Within r2SCAN, a (114)-oriented surface of tetragonal Ti8Ca7SrO24 (space group No. 119) is found to have a surface energy σ of 1.2 J/m².
Within r2SCAN, a (105)-oriented surface of tetragonal Pd2CaGe2 (space group No. 139) is found to have a surface energy σ of 1.0 J/m².
Within r2SCAN, a (112)-oriented surface of tetragonal Be7Mg8CaTe16 (space group No. 82) is found to have a surface energy σ of 0.5 J/m².
Within r2SCAN, a (101)-oriented surface of orthorhombic FeV2Ge (space group No. 40) is found to have a surface energy σ of 2.1 J/m².